[PET-MAD-S 1.6 (machine-learned potential)] Nb3VMo2Si4 [Amm2]: isotropic aggregate VS = 3.759 km s⁻¹, Debye temperature from elastic constants = 505.6 K
[SevenNet-0 (machine-learned potential)] Sn3Y4La4GeO2 [#38]: isotropic aggregate VS = 1.700 km s⁻¹, Debye temperature from elastic constants = 190.8 K
[PET-OMAD-S (machine-learned potential)] Ga7N3SbAs3 [#146]: isotropic aggregate VS = 2.927 km s⁻¹, Debye temperature from elastic constants = 373.5 K
[PET-OMat-S+D3(BJ) (machine-learned potential)] Na3Cu3P2Se4S4 [P1]: isotropic aggregate VS = 1.765 km s⁻¹, Debye temperature from elastic constants = 214.1 K
[r²SCAN] Zn2MgHgTe4 [#6]: isotropic aggregate VS = 1.794 km s⁻¹, Debye temperature from elastic constants = 189.6 K
[MACE-MPA-0 (machine-learned potential)] Ir5Co3Rh [#44]: isotropic aggregate VS = 3.154 km s⁻¹, Debye temperature from elastic constants = 439.1 K
[GGA-PBEsol] YSc2N3 [Cmcm]: isotropic aggregate VS = 3.800 km s⁻¹, Debye temperature from elastic constants = 521.9 K
[GGA-PBEsol] Pd3Te2Se2 [#8]: isotropic aggregate VS = 1.719 km s⁻¹, Debye temperature from elastic constants = 210.1 K